[r2SCAN] WRu7 [P-6m2], dilute Pd dopant (remark: it replaces Ru; with a chemical potential of -0.01 eV for the replaced atom): solution enthalpy referenced to the pure solute element = 0.28 eV
[HSE06] KMnF4·H2O [C2/c], (10-1) facet, terminated by H over HO, from the bulk band edges: CBM depth below vacuum = 3.61 eV
[r2SCAN] Ca2PdAuAs2 [P-6m2], (10-10) facet, terminated by half a plane of PdAs over AuAs: E_vac − E_F = 4.93 eV
[r2SCAN+U] orthorhombic GdVO3, (100) facet, terminated by 2 O over Gd: Δz of surface O (positive away from the slab center) = -0.21 Å
[r2SCAN+U] LaTixSc1−xO3 (x = 0.5) [Pnma], random substitutional alloy: cell volume per atom = 13.0 Å^3/atom
[r2SCAN] La3Ni3Zn [Cmcm], (001) facet, terminated by half a plane of LaNi over La: surface energy γ = 0.94 J m-2
[r2SCAN+rVV10 with HSE06 band edges] CuIn3P2Te2 [P-4m2], Cu_In, Wyckoff position 1d (0, 0, 0.5), growth conditions most favorable for the defect (remark: further charges may be stable): E_f(q = 0, E_F = E_VBM) = 1.46 eV, E_f(q = -1, E_F = E_VBM) = 1.50 eV, E_f(q = -2, E_F = E_VBM) = 1.67 eV
[r2SCAN with HSE06 band edges] NaTa3O8 [Ibam], C on O's site, site 16k at 0.19 0.36 0.3, in the growth that favours it most (remark: further charges may be stable): E_f(q = +4, E_F = E_VBM) = -7.31 eV, E_f(q = +3, E_F = E_VBM) = -4.33 eV, E_f(q = +2, E_F = E_VBM) = -1.73 eV, E_f(q = +1, E_F = E_VBM) = 1.32 eV, E_f(q = 0, E_F = E_VBM) = 4.16 eV, E_f(q = -1, E_F = E_VBM) = 7.62 eV
[RPA+ on r2SCAN's orbitals] SiC, S migration by the vacancy mechanism, 4H, on Si's site, paired with a vacancy of Si, charge -2 (remark: this method missed its lab check): diffusion barrier in the (0 0 1) plane = 4.83 eV
[r2SCAN] Ir3Se8 [R-3], dilute N solute on Se's site (remark: with a chemical potential of -0.08 eV for the replaced atom): solution enthalpy referenced to the pure solute element = 2.74 eV
[r2SCAN+rVV10] MnFeTe4 [C2/m]: energy per unit area required to peel a layer from the bulk = 24.4 meV Å⁻², exfoliation energy = 106 meV/atom, density of states D(E_F) of the free-standing layer = 0.42 per eV per atom, work function W of the 2D sheet = 4.88 eV, monolayer total magnetic moment = 3.35 μB per formula unit
[r2SCAN+rVV10 with HSE06 band edges] SrCaTeSe [R3m], F_Te: (+1/0) CTL above the VBM = 2.16 eV, donor ionization energy (+1/0) = 0.25 eV
[HSE06] MgSnAsP [I2_12_12_1], Al_Sn (remark: further charges may be stable): (+1/−1) CTL above the VBM = 0.08 eV, (+1/−1) CTL below the CBM = 1.63 eV
[r2SCAN with HSE06 band edges] Ti2Ru3As2 [R3m], P_As, Wyck. 3a, frac. coords. 0 0 0.25, most defect-favoring growth limit: ΔH_f (E_F = E_VBM + E_g/2) = 0.42 eV
[r2SCAN+rVV10 with HSE06 band edges] K3Au3Sb2 [R-3m], Sr_Au, in the growth limit that most favours this defect (remark: further charges may be stable): E_f(q = +1, E_F = E_VBM) = 1.22 eV, E_f(q = 0, E_F = E_VBM) = 2.60 eV
[HSE06] Si2N2O [Cmc21], C on N's site next to a vacancy of N (remark: C_N–v_N(0) can rearrange into a lower defect; C_N–v_N can rearrange into a lower defect; v_N can rearrange into a lower defect): binding energy E_b ((C_N-V_N)^0 from C_N^-1 + V_N^+1, > 0 is attractive) = 1.35 eV
[r2SCAN] SrSixGe1−xO3 (x = 0.5) [C2/c], random substitutional alloy: E_f = -2.89 eV atom⁻¹
[r2SCAN+U] 2H-AgCoO2, (10-10) facet, terminated by AgO2 over 2 Co: Δz of surface Ag (positive away from the slab center) = 0.06 Å, Δz of surface O (positive away from the slab center) = -0.10 Å
[r2SCAN] Cu2ZnSiTe3S [Cm], (110) facet, terminated by half a plane of Zn over Te, from the bulk band edges: ionization potential = 4.82 eV
[r2SCAN+rVV10] ordered Cd0.5Zn0.5Se [R3m], neutral V_Zn, Zn-rich conditions: defect formation energy without geometry optimisation = 3.81 eV, total magnetic moment change ΔM = 0.0 μB
[r2SCAN] NaBeB3O6 [Pna21], (010) surface, ending in O over Be, from the bulk band edges: ionization potential = 7.65 eV
[r2SCAN with HSE06 band edges] AgSnO(PO4) [C2/c], Sn_Ag, μ_i fixed by the host's decomposition phases (remark: further charges may be stable): E_f(q = +1, E_F = E_VBM) = 1.27 eV
[r2SCAN+rVV10 with HSE06 band edges] CuTiPSe5 [P-1], Pr on Cu's site, site 2i at 0.04 0.35 0.37, in the growth that favours it most (remark: further charges may be stable): ΔH_f (E_F = E_VBM + E_g/2) = 1.43 eV
[r2SCAN with HSE06 band edges] brownmillerite Sr2ScGaO5, Mg_Ga (remark: further charges may be stable): acceptor ionization energy (0/−1) = 0.71 eV, (0/−1) CTL below the CBM = 3.79 eV